Calculated properties

At the DFT-LDA level, trigonal Al$_{3}$P$_{2}$As [P3m1, no. 156] (+2.4% biaxial strain in the (0001) plane) shows an average volume per atom of 21.6 Å³ per atom.